{"compound": "Ag₂AlGaO₄", "space_group": "R3̄m, #166", "system": "(1,1) superlattice", "method": "PBEsol", "static k value": 11.1}
{"compound": "Ba₂Sr₂AgAuO₄F₂", "space_group": "Cm, #8", "system": "(2,2) superlattice", "method": "PBEsol", "static k value": 15.3}
{"compound": "SnGeS4", "space_group": "I-4", "system": "1 + 1 superlattice", "method": "PBEsol", "static k value": 9.6}
{"compound": "SrAsH", "space_group": "R3m, #160", "method": "PBEsol", "static k value": 13.8}